Calculated properties

HSE predicts that Nb1 O7 Sc2 V1 (Cm) (remark: doubtful: the cell and its end members may not have kept one structure) has an enthalpy of mixing ΔH$_{mix}$ from the C2/m end members Sc$_{2}$V$_{2}$O$_{7}$ and Sc$_{2}$Nb$_{2}$O$_{7}$ of -116.8 meV atom⁻¹.